First-principles data

compound; space group; theory; remark; result
Ba₃Hf₂PbO₉; P3̄m1; SevenNet-0 (machine-learned potential); -; "arithmetic mean of the Voigt and Reuss shear moduli 79.44 GPa; Young's modulus (Voigt–Reuss–Hill average) 199.2 GPa; C11 239.4 GPa; C12 81.08 GPa; C13 84.96 GPa; C33 232.2 GPa"
Nb₂IrZn; P4/mmm; SevenNet-0 (machine-learned potential); doubtful: it relaxed to a cell whose proportions differ from the given one's by over 8%; "arithmetic mean of the Voigt and Reuss shear moduli 22.91 GPa; Young's modulus (Voigt–Reuss–Hill average) 65.53 GPa; C11 174.0 GPa; C12 149.4 GPa; C13 148.8 GPa; C33 171.4 GPa"
Zr₄GeC₂S; P6̄m2; PET-OMat-S (machine-learned potential); -; "arithmetic mean of the Voigt and Reuss shear moduli 92.27 GPa; Young's modulus (Voigt–Reuss–Hill average) 228.5 GPa; C11 259.0 GPa; C12 85.47 GPa; C13 95.41 GPa; C33 239.9 GPa"
Y3AuCu2; P4/mmm; PET-MAD-S 1.6 (machine-learned potential); -; "arithmetic mean of the Voigt and Reuss shear moduli 32.27 GPa; Young's modulus (Voigt–Reuss–Hill average) 84.52 GPa; C11 117.6 GPa; C12 51.34 GPa; C13 52.90 GPa; C33 116.5 GPa"
In₅GaP₅As; P3m1; PET-OMat-S (machine-learned potential); -; "arithmetic mean of the Voigt and Reuss shear moduli 31.25 GPa; Young's modulus (Voigt–Reuss–Hill average) 79.49 GPa; C11 104.4 GPa; C12 37.05 GPa; C13 30.48 GPa; C33 117.9 GPa"
CdHg3SeS2Te; Cm; PET-MAD-S 1.6 (machine-learned potential); -; "arithmetic mean of the Voigt and Reuss shear moduli 12.43 GPa; Young's modulus (Voigt–Reuss–Hill average) 34.32 GPa; highest Γ-point phonon frequency of the simulation cell 247.4 cm^-1; formation energy referenced to the R3m phases of CdHg₃Se₃Te and CdHg₃S₃Te 2.073 meV atom⁻¹; isotropic Poisson ratio (VRH) 0.381; longitudinal wave velocity of the polycrystalline aggregate 3.029 km/s"
MgHfAg₄; Cmmm; SevenNet-l3i5 (machine-learned potential); -; "arithmetic mean of the Voigt and Reuss shear moduli 22.60 GPa; Young's modulus (Voigt–Reuss–Hill average) 62.55 GPa; isotropic Poisson ratio (VRH) 0.384; longitudinal wave velocity of the polycrystalline aggregate 3.577 km/s; transverse wave speed cT in a polycrystalline solid 1.553 km/s; θD from elastic constants 196.6 K"
SrAl₂P₂; P6₃/mmc; PET-OMAD-S (machine-learned potential); -; "arithmetic mean of the Voigt and Reuss shear moduli 45.04 GPa; Young's modulus (Voigt–Reuss–Hill average) 109.7 GPa; C11 128.0 GPa; C12 37.73 GPa; C13 32.92 GPa; C33 120.2 GPa"
ordered ZnSe₀.₂Te₀.₈; R3̄m; DFT (PBEsol); -; "arithmetic mean of the Voigt and Reuss shear moduli 24.44 GPa; Young's modulus (Voigt–Reuss–Hill average) 65.39 GPa; C11 98.91 GPa; C12 51.16 GPa; C13 51.74 GPa; C33 98.05 GPa"
BeCdHg2Te4; P-42m; PET-OMAD-S+D3(BJ) (machine-learned potential); -; "arithmetic mean of the Voigt and Reuss shear moduli 15.00 GPa; Young's modulus (Voigt–Reuss–Hill average) 40.90 GPa; C11 62.21 GPa; C12 44.44 GPa; C13 43.61 GPa; C33 60.21 GPa"
Cs2RbIrH6; Fm-3m; DFT (PBEsol); -; "arithmetic mean of the Voigt and Reuss shear moduli 13.41 GPa; Young's modulus (Voigt–Reuss–Hill average) 33.98 GPa; C11 41.63 GPa; C12 15.59 GPa; C44 13.68 GPa; isotropic Poisson ratio (VRH) 0.267"
Rb2NaCaF6; Fm-3m; PET-MAD-S 1.6 (machine-learned potential); -; "arithmetic mean of the Voigt and Reuss shear moduli 14.38 GPa; Young's modulus (Voigt–Reuss–Hill average) 38.04 GPa; C11 69.95 GPa; C12 18.68 GPa; C44 9.56 GPa; isotropic Poisson ratio (VRH) 0.323"
In6GaP4As3; R3m; SevenNet-l3i5 (machine-learned potential); -; "arithmetic mean of the Voigt and Reuss shear moduli 30.21 GPa; Young's modulus (Voigt–Reuss–Hill average) 76.86 GPa; C11 99.05 GPa; C12 36.56 GPa; C13 32.42 GPa; C33 105.3 GPa"
Ti2WAl3; Cmmm; DFT (PBEsol); -; "arithmetic mean of the Voigt and Reuss shear moduli 68.10 GPa; Young's modulus (Voigt–Reuss–Hill average) 176.4 GPa; isotropic Poisson ratio (VRH) 0.295; longitudinal wave velocity of the polycrystalline aggregate 6.011 km/s; transverse wave speed cT in a polycrystalline solid 3.242 km/s; θD from elastic constants 433.1 K"
RbKNaRhH₆; P3m1; BLYP; -; "arithmetic mean of the Voigt and Reuss shear moduli 7.79 GPa; Young's modulus (Voigt–Reuss–Hill average) 19.16 GPa; highest Γ-point phonon frequency of the simulation cell 1747 cm^-1; formation energy referenced to the P3̄m1 phases of K₂NaRhH₆ and Rb₂NaRhH₆ 1.650 meV atom⁻¹; isotropic Poisson ratio (VRH) 0.230; longitudinal wave velocity of the polycrystalline aggregate 3.118 km/s"
CsSiH₂; C2; DFT (PBEsol); -; "arithmetic mean of the Voigt and Reuss shear moduli 2.36 GPa; Young's modulus (Voigt–Reuss–Hill average) 6.50 GPa; highest Γ-point phonon frequency of the simulation cell 1876 cm^-1; isotropic Poisson ratio (VRH) 0.377; longitudinal wave velocity of the polycrystalline aggregate 2.143 km/s; transverse wave speed cT in a polycrystalline solid 0.951 km/s"